Computed values

crystal & space group & theory & result \\
\hline
Pt$_{4}$Ag & R$\bar{3}$m & r2SCAN & EFG tensor eigenvalue V$_{zz}$ for Ag -4.54 ×10²¹ V/m²; EFG asymmetry parameter η at the Ag site 0.00 \\
AgH$_{2}$F$_{3}$ & C2/c & HSE06 & calculated band gap 4.3 eV \\
Pd2InS3 & P-3m1 & r2SCAN & unscreened intraband plasma energy 2.72 eV; smallest principal Drude plasma energy ħω_p 2.02 eV; lowest plasmon frequency 17.71 eV; solar-weighted absorptance of an optically thick sample 50 %; T$_{lum}$ (film thickness 10 nm) 31 %; width of the hyperbolic region 0.00 eV \\
Ba$_{2}$SrThSe$_{7}$ & Imm2 & r2SCAN+rVV10 & hole mass along the b-axis 0.61 m_e; m$_{h}$* along a 1.2 m_e; hole mass parallel to the c-axis 7.8 m_e \\